Calculated properties

Q: What does r²SCAN give for MgScRuIrZn2 in P1?
A: The mean separation ⟨d⟩ between scandium and its 12 closest neighbors is 2.826 Å.